DFT results

| formula | system | theory | remark | result |
|---|---|---|---|---|
| 1L ZrSe3 on a Co(0001) electrode | - | r²SCAN+rVV10 | the sheet didn't stay whole | rigid work of separation 1.895 J/m²; equilibrium interlayer distance d_eq 2.213 Å; WF of the contact 4.962 eV; vacuum level change (sheet-covered minus bare surface) 0.130 eV |
| 1L SnSe on a Hf(0001) electrode | - | r²SCAN+rVV10 with HSE06 band edges | the sheet didn't stay whole; this method failed a lab check: a barrier's change between two contacts, against spectra | Schottky barrier Φ_n 0.852 eV; Schottky barrier Φ_p 0.693 eV |
| HfSe3(001) covered by SnO2(100) | - | r²SCAN+rVV10 with HSE06 band edges | - | valence band offset (film relative to the substrate) -2.98 eV; conduction band offset (film relative to the substrate) -0.95 eV |
| Os(0001) coating on rutile-type TiO2(110) | - | r²SCAN+rVV10 | - | interlayer distance at the interface 1.91 Å |
| Ag(001) coating on ScN(001) | - | r²SCAN+rVV10 | - | interlayer distance at the interface 2.54 Å |
| interface of Ge with Si0.53125Ge0.34375Sn0.125, pseudomorphic on Ge(110) | - | HSE06 + spin-orbit coupling | - | conduction band offset (second layer relative to the first layer) -0.170 eV; valence band offset (first layer relative to the second layer) 0.240 eV; calculated band gap E_g of the first layer 0.716 eV; calculated band gap E_g of the second layer 0.786 eV |
| RbCl(100) with a NbAu2(10-10) overlayer | - | r²SCAN+rVV10 | this method failed a lab check: work of separation | work of separation W_sep 0.94 J/m² |
| P21/c La2SiO5(100) on Fm-3m Cu(110) | - | r²SCAN+rVV10 | an idealized interface; this method failed its lab check | ion-relaxed inverse interfacial capacitance C_i⁻¹ 0.4 m²/F; relaxed-ion EOT penalty 0.2 Å |
| B in place of Si at the interface of GaP on Si(001) | 1.69×10¹⁴ per cm² | DFT-HSE06 | - | impurity energy at the interface relative to the Si interior -0.26 eV |
| Pm-3m TiIr3(100) on I-42m Cu2CdSnTe4(001) | - | r²SCAN+rVV10 | this method failed a lab check: work of separation | work of separation W_sep 2.81 J/m² |
| GaAs(110) covered by CdSiAs2(110) | - | r²SCAN+rVV10 | not checked against measurements | valence band offset (film relative to the substrate) -0.18 eV; conduction band offset (film relative to the substrate) 0.01 eV |
| SiGe(001) covered by PdSb2 | - | DFT-r2SCAN | - | γ_int 0.80 J/m² |
| interface of In0.375Al0.375Ga0.25P0.9375Sb0.0625 with Ge, pseudomorphic on Ge(110) | - | HSE06 + spin-orbit coupling | - | valence band offset (first layer relative to the second layer) -1.034 eV; calculated band gap E_g of the first layer 2.004 eV; calculated band gap E_g of the second layer 0.716 eV |
| MgPSe3(0001) with an InGaN2(010) [wurtzite (10-10)] overlayer | - | r²SCAN+rVV10 | - | work of separation W_sep 0.49 J/m²; shortest nearest-neighbor distance across the interface 2.87 Å; interface dipole potential 0.20 eV |
| cubic GaN(110) with a Ba3V2O8(01-12) overlayer | - | r²SCAN+rVV10 | - | work of separation W_sep 1.02 J/m²; shortest nearest-neighbor distance across the interface 1.99 Å; interface dipole potential -2.49 eV |
| ZnSe(001) covered by ErSb | - | r²SCAN with HSE06 band edges | this method failed a lab check: a barrier's change between two contacts on one III–V crystal; this method failed a lab check: a barrier's change between two nitrides or other such compounds on Si or Ge; 4f levels left out | Schottky barrier Φ_n 0.98 eV; Schottky barrier Φ_p 1.31 eV |